Calculated properties

formula  symmetry  case  method  remark  CBM depth below vacuum [eV]  measured
Hg5S2Se2Te  Imm2  (100) face, film thickness 6.5 Å  PBEsol  -  4.6  -
SnGe  P63mc  (10-10) surface, 11.2 Å film, hydrogen-capped  r2SCAN+D3(BJ)  -  3.8  -
TiSSe  R3m  two-dimensional (2D) nanosheet, layer count 3  LDA  doubtful: the smearing may have much effect on the result  6.1  -
beta-GaSe  P63/mmc  sheet, 2 layers  PBE0@PBE  -  3.3  GaSe (phase not stated): electron affinity = 3.35 eV